DFT results

| compound | space group | functional | result |
|---|---|---|---|
| Sc3TiTa3N8 | R-3m | r2SCAN | closest Ti–N contact distance 2.08 Å; closest Ta–N contact distance 2.14 Å; closest Sc–N contact distance 2.20 Å |
| LaZn2Sn2 | I4/mmm | r2SCAN | closest Zn–Sn contact distance 2.71 Å; closest La–Sn contact distance 3.48 Å |
| Ca2MgAu6 | P-3m1 | r2SCAN | closest Mg–Au contact distance 2.65 Å; closest Ca–Au contact distance 3.14 Å |
| TaNb12Pd3 | Pmmm | r2SCAN | d_NN(Nb–Nb) 2.51 Å; closest Nb–Pd contact distance 2.88 Å; closest Ta–Nb contact distance 2.91 Å |
| NaGa3O2F6 | P-3m1 | r2SCAN | closest Ga–O contact distance 1.89 Å; closest Ga–F contact distance 1.98 Å; closest Na–F contact distance 2.28 Å |
| HfV6Sn6 | P6/mmm | r2SCAN | d_NN(V–V) 2.73 Å; closest V–Sn contact distance 2.75 Å; closest Hf–Sn contact distance 3.01 Å |
| Sr2Pt2Si | C2/c | r2SCAN | closest Pt–Si contact distance 2.49 Å; closest Sr–Pt contact distance 3.12 Å |
| Ag3InGa3 | P63/mmc | r2SCAN | closest Ag–Ga contact distance 2.68 Å; closest Ag–In contact distance 2.93 Å |